crystal & space group & case & functional & remark & result \\
\hline
indium gallium oxide (amorphous, 3 In per 1 Ga) & - & Ga atom (bonded to 4 O; 3.74 Å from the defect) at an O vacancy with one H 3.6 Å away (charge -1; as H on metal; the missing O was bonded to 3 In and 1 Ga; the metals nearest to the vacant site are Ga at 1.3 Å, In at 1.7 Å, In at 2.6 Å, In at 2.6 Å and In at 3.7 Å) & LAK on r2SCAN geometries & such values missed their lab check; a learned potential made the glass; metals trap two of the electrons, and in HSE06 such forms are almost never as stable as charge +1 & ⁷¹Ga quadrupole coupling constant (C_Q) 21.5 MHz \\
the gas-phase reaction Mo(PF3)3 → Mo(PF3)2 + PF3 & - & - & a collision-limit estimate on PBE0-D3(BJ) & not checked against measurements; a ground state's spin is unsure & upper bound on log10(k∞/s⁻¹) at 400 °C 0.1 \\
H2PO4⁻ attack on cluster-modeled low-k organosilicate (Si(CH3)2(OH)-OSi(OH)3) in water with Si-O bond rupture & - & 3 further explicit waters, etchant at 1 mol/L, associative path & ωB97M-V/SMD//B3LYP-D4 & this method missed its lab check; a lower path may exist & gas-phase electronic component of the free-energy barrier at 25 °C 142.4 kJ mol⁻¹; continuum solvation contribution to the Gibbs energy of activation at 25 °C -37.3 kJ mol⁻¹; zero-point energy contribution to the Gibbs free energy of activation at 25 °C -5.5 kJ mol⁻¹; thermal enthalpy component of the free energy barrier at 25 °C -2.3 kJ mol⁻¹; entropic contribution (−TΔS‡) to the Gibbs free energy of activation at 25 °C 5.7 kJ mol⁻¹ \\
the reaction Al(CH3)3* → Al(CH3)2* + CH3* on Al-terminated RuAl(100) precovered with 1.9 dmbd per nm² & - & 1.61 nm² cell, dmbd: 2,3-dimethylbutadiene & harmonic transition-state theory on RPBE//rev-vdW-DF2 & - & log10 of the rate constant of the forward reaction in s⁻¹ at 200 °C 2.1; log10 of the rate constant of the forward reaction in s⁻¹ at 300 °C 4.1; log10 of the rate constant of the forward reaction in s⁻¹ at 400 °C 5.5; decadic logarithm of the reactive sticking coefficient at 300 °C in the absence of blocking by the layer -16.3 \\
α-cristobalite SiO2(101) with a trimethylsiloxy grafting density of 2.4 nm⁻² and 2.4 OH groups per nm² & - & band of the O-H stretch of weakly hydrogen-bonded OH bonded to Si (one mode per cell) at the reacting site after the step O-H* + HfCl4 → O-HfCl3* + HCl, 1.6 nm² cell & rev-vdW-DF2 & one of several forms of this termination; the product may have lower forms & average length of the bonds undergoing the stretching vibration 0.973 Å \\
Ge (Fd-3m) substitutionally doped with 1.4×10²¹ cm⁻³ V (3.12 at.%) & - & periodic array of neutral dopants, at the undoped r2SCAN lattice, no spin-orbit coupling, conduction band edge taken at L & HSE06 on r2SCAN geometries & not checked against measurements & mean position of the majority-spin V d resonance in the conduction band with respect to the valence band top 1.36 eV; lower edge of the majority-spin V d band in the conduction band relative to the VBM 1.36 eV; top of the V d level for majority spin inside the conduction band, VBM-referenced 1.36 eV; majority-channel occupation of the conduction-band V d level 0.0 %; V site-projected fraction of the majority-channel V d-like CB states 53 % \\
a shorted capacitor of polar (Pca21) HfO2 (001) between Ni-ended NiSi2(001) electrodes & - & 8 cation planes thick, fluorite-type NiSi2 strained to fit the film, abrupt single-domain model, polarization counted from cubic fluorite & PBEsol with a finer k-mesh on r2SCAN+rVV10 geometries & the same calculation in HSE06 missed its lab check; the electrode is strained by up to 6.7% & hole barrier Φ_h at the interface with positive bound polarization charge 1.57 eV \\
beta-trisilicon tetranitride & - & B–C complex (BSi–CSi), net spin 2 μB at charge +1 and 1 μB at charge 0, in a metastable form at charge 0 & DD-r2SCAN & such values missed their lab check & emission linewidth at 0 K for electron capture by the +1 charge state 0.70 eV \\
otherwise H-terminated Si(110) & - & band of the Si-H stretch of SiH2 bonded to Cl and Ge (the lower in wavenumber of 2 such; one mode per cell) at the reacting site after the step SiH2Cl2(g) → SiH2Cl* + Cl* (at two bonded surface atoms (bare Si and bare Ge)), 1.3 nm² cell & DFT (PBEsol) & the product may have lower forms & average length of the bonds undergoing the stretching vibration 1.499 Å \\
4H-carborundum & P63mc & C–Mg complex (CSi–MgSi), 4H polytype, charge -2, C1 symmetry, local vibrational mode: the highest of 4, mostly of atoms other than the defect's C, in a phonon gap & RPBE at r2SCAN's lattice & its lab check passed, but had no case like this & ν_harm 715 cm-1 \\
Si-H cleavage reaction between the OH⁻ anion and SiGe in aqueous media (cluster model: SiH(GeH3)(OH)-H) & - & 3 further explicit waters, etchant at 1 mol/L, associative path & DLPNO-CCSD(T)/CBS//B3LYP-D4 plus ωB97M-V/SMD solvation & this method missed its lab check & Gibbs free energy of the product complex relative to the separated reactants at 25 °C -88.8 kJ mol⁻¹ \\
palladium monosilicide (PdSi) & Pnma & freestanding nanowire (growth direction [001], diameter 0.61 nm), 12 atoms per repeat, as Pd6Si6 & r2SCAN meta-GGA & not checked against measurements & E − E_bulk per atom at 0 K 0.997 eV atom⁻¹; excess energy per unit nominal surface area at 0 K 1.64 J m-2 \\